DFT results

Crystal  Space group  Case  Theory  Remark  Result
Nb₃GaSi₅  Cmcm  (010) slab  r2SCAN meta-GGA  -  surface energy 1.56 J m-2
K2NiF4-type Sr₂MoO₄  -  (100) slab  r2SCAN meta-GGA  -  surface energy 1.15 J m-2
Mg3(AsO4)2  P21/c  -  r2SCAN meta-GGA  -  cell volume per atom 13.2 Å³/atom
Hf₃Te₂  I4/mmm  (001) slab  r2SCAN meta-GGA  -  surface energy 0.07 J m-2
MgIn2SnSb4  P-42m  -  r2SCAN+rVV10  -  density 5.17 g/cm³; decomposition energy (negative if stable) 20 meV/atom; cohesive energy 2.89 eV per atom
PbBi₆O₄(PO₄)₄  P-1  (001) slab, against: InP  r2SCAN meta-GGA  about 0.9 eV less on a face of like energy  semilocal IP 6.73 eV; CBM depth below vacuum (semi-local functional) 2.79 eV
CrNbO4  Pbcn  (001) surface  r2SCAN meta-GGA  -  ionisation energy 6.59 eV
Ge2Ta2O7  Cmc21  -  HSE06 hybrid DFT  -  computed VBM–CBM gap 2.91 eV
β-CoAl  -  elements: metals  r2SCAN meta-GGA  -  lowest antisite pair formation energy 2.98 eV
Ta₄AgSe₂  I4/mmm  -  r2SCAN+rVV10  -  ΔEf -0.32 eV per atom
Pd₅Tl₃  Pbcm  (011) slab  r2SCAN meta-GGA  -  work function φ 4.26 eV
Tl₃Ta₂₄S₁₆  P2  -  r2SCAN meta-GGA  -  net magnetic moment μ 0.00 μ_B/atom
Y₂W₅O₂  I4/mmm  -  r2SCAN+rVV10  -  ΔEf -1.24 eV per atom
Li2Mg3W5N10  R3m  -  r2SCAN meta-GGA  -  net magnetic moment μ 0.00 μ_B/atom
V₂W₃O₁₂  Pbcn  -  r2SCAN meta-GGA  -  cell volume per atom 16.8 Å³/atom
Pt2Al3  P-3m1  -  r2SCAN meta-GGA  -  net magnetic moment μ 0.00 μ_B/atom